According to HSE06 hybrid DFT, interstitial carbon near the interfaces of SiO₂ with the two polar faces of 4H-SiC (model 3) (4.8 Å into the amorphous SiO₂ from interface 1, the Si face, (0001), of 4H-SiC against SiO₂, bonded to 1 O + 1 Si at charge +2, bonded to 1 O + 2 Si at charge -2) (remark: one site in one model; shallow levels aren't counted; includes a wider rearrangement of the stack; the defect moves or rebonds away from this site; its depth differs with its charge) has a lowest-formation-energy charge state with the Fermi level at the valence band edge of 4H-SiC of 2 e and a stable charge state at the CBM of 4H-SiC of 0.00 e.